- OV⁰ (3C-SiC host, strain in %: 0, 0, −2): ΔSCF r2SCAN with transition dipole from the orbitals radiative recombination lifetime 29.3 ns
- strained hBN:C [ε = (−0.5, +2)%, C_B at (0,0), (0,1), (1,0), (1,1) and C_N at (0,-1), (0,0), (1,-1), (1,0)]: r2SCAN ΔSCF energy and orbital transition dipole, with a fixed refractive index radiative recombination lifetime 3.31 ns
- NV⁻ in (−1, −1, +0.5)%-strained diamond: r2SCAN radiative recombination lifetime 18.0 ns, z-axis Stark dipole moment 2.68 D
- NV defect (q = −1) in 3C-SiC with strain components of +2%, +2% and −1%: ΔSCF r2SCAN with transition dipole from the orbitals radiative recombination lifetime 84.3 ns